Compound	System	Theory	Remark	Isotropic ⁴⁷Ti hyperfine coupling a [MHz]	Axial ⁴⁷Ti hyperfine coupling b (A∥ = a + 2b) [MHz]
rutile (TiO2)	Cr substituting for Ti, charge 0, spin 1, about C2 symmetry, nucleus: Ti with 6 O at 1.92 to 2.05 Å, 3.52 Å from the atom with the most spin, mean of 4 alike	PBEsol on HSE06 geometries	hardly checked against measurements for such a metal	-0.88	-0.22